Calculated properties

Compound, Case, Method, Remark, Co-N distance in the transition state (breaking bond) [Å], N-H distance in the transition state (forming bond) [Å], Magnitude of the transition state's imaginary frequency (rigid slab) [cm-1], Net Bader charge on the adsorbate in the transition state [e], Zero-point correction to the forward barrier [eV]
the reaction Co(iPr-amd)2* + H* → Co(iPr-amd)* + HiPr-amd* on Co/Si-terminated CoSi(100) precovered with 10.2 H per nm², "1.56 nm² cell, HiPr-amd: N,N'-diisopropylacetamidine, iPr-amd: N,N'-diisopropylacetamidinate", rev-vdW-DF2, "the barrier may be far too high, as the path may not begin at the reactant's lowest pose; close to its periodic image, so may depend on the cell's size", 3.10, 1.41, 995, -0.73, -0.09